Calculated properties

| crystal | space group | theory | density [g/cm³] | energy above competing phases [meV/atom] | cohesive energy [eV/atom] | states at Fermi level [per eV per atom] |
|---|---|---|---|---|---|---|
| CrAgGe₂ | P1, No. 1 | r2SCAN | 6.78 | 147 | 3.39 | 0.27 |